DFT results

ScRhIn₅ [P4/mmm], Y_{Sc} center, 1 in 4 by r²SCAN -> substitution energy -0.5 eV
Fr₄TeO₅ [I4], vanadium replacing Te, 1 in 4 by HSE (remark: doubtful: the cell's symmetry or starting geometry may have kept it from a lower structure) -> substitution energy -3.3 eV
Cd₅HgSe₃Te₃ [P3m1], S_{Se} center (site 1 of 3), 1 in 9 by PET-OMAD-S (machine-learned potential) -> substitution energy 0.0 eV
HfTaB₄ [P6/mmm], Sc_{Hf} center, 1 in 4 by HSE -> substitution energy -0.6 eV
Na₂ThF₆ [P321], S_{F} center (3-fold site), 1 in 18 by rMS-RPBEl (remark: doubtful: it includes the strain energy of another functional's geometry) -> substitution energy 5.4 eV
hexagonal-diamond Ge [P6₃/mmc], Cu_{Ge} center, 1 in 48 by PET-OMat-S (machine-learned potential) -> substitution energy 1.4 eV
Rh₂Al₅ [P6₃/mmc], Sn_{Al} center (next to 8 Al and 4 Rh), 1 in 20 by GGA-PBEsol -> substitution energy 1.2 eV
Pt₄Ag₅ [I4/mmm], Zn_{Pt} center, 1 in 12 by HSE (remark: doubtful) -> substitution energy -1.2 eV
Pt2CuAl [P4/mmm], Zn substituting for Al, 1 in 8 by r²SCAN -> substitution energy 1.1 eV
ilmenite-type MgGeO₃, Sn_{Mg} center, 1 in 8 by rev-vdW-DF2 (remark: doubtful: it includes the strain energy of another functional's geometry) -> substitution energy 5.8 eV
thortveitite (Sc2Si2O7) [C2/m], Se substituting for Si, 1 in 8 by GGA-PBEsol -> substitution energy 8.0 eV
LaCuGa [P31m], Mg_{Cu} center (next to 3 Ga and 6 La), 1 in 18 by GGA-PBEsol -> substitution energy 0.9 eV
YSi3 [I4/mmm], Mn substituting for Y (17-fold site), 1 in 8 by AM05 (remark: doubtful: it includes the strain energy of another functional's geometry) -> substitution energy 3.3 eV
ordered Cd₀.₂Hg₀.₄Zn₀.₄Te [P1], Sn_{Zn} center (site 2 of 2), 1 in 6 by SevenNet-l3i5 (machine-learned potential) -> substitution energy 0.7 eV
L12 CoPt₃, vanadium replacing Co, 1 in 8 by r²SCAN (remark: doubtful: it includes the strain energy of another functional's geometry) -> substitution energy -1.6 eV
Cd2Zn5S5Se2 [R3m], Sb substituting for S (site 4 of 5), 1 in 15 by rev-vdW-DF2 (remark: doubtful: it includes the strain energy of another functional's geometry) -> substitution energy 3.0 eV
CsMg₂Cd₂As₃ [Pmmm], Al_{Cd} center, 1 in 8 by r²SCAN (remark: doubtful) -> substitution energy 0.2 eV
CoPtO4 [I41md], Al substituting for Co, 1 in 4 by HSE -> substitution energy -4.7 eV
1T-ZrTe₂ [P-3m1], Fe_{Zr} center, 1 in 9 by r²SCAN (remark: doubtful: it includes the strain energy of another functional's geometry) -> substitution energy 3.7 eV
enargite-type Cu₃PSe₄, Cd_{Cu} center (site 1 of 2), 1 in 12 by HSE (remark: doubtful: it includes the strain energy of another functional's geometry) -> substitution energy 0.6 eV
Sn2As2Te5 [P-3m1], I substituting for Te (next to 3 As), 1 in 20 by HSE (remark: doubtful: it includes the strain energy of another functional's geometry) -> substitution energy 0.4 eV
Y₄CSeS₂ [P2/m], B_{S} center (site 2 of 2), 1 in 8 by r²SCAN -> substitution energy 5.1 eV
alpha-SrSiO3 [C2/c], Ba substituting for Sr (site 1 of 2), 1 in 6 by HSE (remark: doubtful: it includes the strain energy of another functional's geometry) -> substitution energy 0.2 eV
In3Ga5P8 [Fmm2], Zn substituting for Ga (site 1 of 4), 1 in 10 by GGA-PBEsol -> substitution energy 0.8 eV
Nb₂AlC MAX phase, Pb_{Al} center, 1 in 8 by WC (remark: doubtful: it includes the strain energy of another functional's geometry) -> substitution energy 1.1 eV
TiCrIr6 [P-6m2], Fe substituting for Ir (site 2 of 2), 1 in 18 by r²SCAN+rVV10 -> substitution energy 0.5 eV
CsNa₂F₃ [Immm], S_{F} center (6-fold site), 1 in 15 by HSE -> substitution energy 5.3 eV
ordered YAs₀.₂₅Sb₀.₇₅ [Cmmm], Sn_{As} center, 1 in 4 by r²SCAN -> substitution energy 2.2 eV
ZrNbW₄ [F-43m], Sc_{Zr} center, 1 in 4 by SCAN (remark: doubtful: it includes the strain energy of another functional's geometry) -> substitution energy 0.1 eV
Ga2SSeTe [Cm], Cl substituting for S, 1 in 6 by PET-OMat-S (machine-learned potential) -> substitution energy 0.0 eV
orthorhombic AgAlO₂, Co_{Al} center, 1 in 8 by GGA-PBEsol -> substitution energy 6.1 eV
Ti₃WSi₈ [C222], Ge_{Si} center (next to 9 Si, 4 Ti and 1 W), 1 in 16 by SOGGA (remark: doubtful: it includes the strain energy of another functional's geometry) -> substitution energy 0.5 eV